{"compound": "interstitial oxygen in amorphous In₂O₃", "system": "at a site where it rests at charge 0 as a peroxide ion, with O bonded to In at 2.12 Å, In at 2.20 Å, and O bonded to In at 2.17 Å, In at 2.21 Å", "method": "HSE06", "remark": "a learned potential made the glass; not checked against measurements, and a related check on crystals missed; a single hole may be bound too weakly; one site in one model", "(0/-) charge transition level below the CBM [eV]": -0.18, "(-/2-) charge transition level below the CBM [eV]": 0.64, "(0/-) charge transition level above the VBM [eV]": 2.22, "(-/2-) charge transition level above the VBM [eV]": 1.40}